Calculated properties

[LAK on r2SCAN geometries] amorphous InGaZnO4 (cooled at 270 K/ps), Ga atom (bonded to 4 O at 1.83 to 1.89 Å) (the lower in coupling of 2 such), defect-free, quenched sample 4 (remark: such values missed their lab check; a learned potential made the glass): quadrupole coupling C_Q of ⁷¹Ga = 11.1 MHz